compound  space group  method  result
ThZrTe6  Pm  r²SCAN+D4  bulk elastic modulus 26 GPa
BaCuSbF(102) surface  P4/nmm  r²SCAN+rVV10  surface energy 0.61 J m-2